Task: estimate the r2SCAN meta-GGA result for Sc3Pd12Zn [P4/mmm].
Answer: electronic DOS at the Fermi energy 0.71 per eV per atom

Task: estimate the r2SCAN meta-GGA result for Ca2SiN2 [Cmce].
Answer: electronic DOS at the Fermi energy 0.044 per eV per atom